First-principles data

LAK on r2SCAN geometries run on Ge-site-doped SiGe (F-43m) with 3.7×10²⁰ B atoms per cm³ (1.56% of that sublattice), ordered alloy, neutral dopants in a periodic supercell, undoped r2SCAN lattice parameters, without SOC (remark: not checked against measurements) finished: hole–dopant coupling strength (RMS matrix element × cell volume, Δk = 0.49 Å⁻¹, 0.26 eV from the VBM) = 14 eV Å³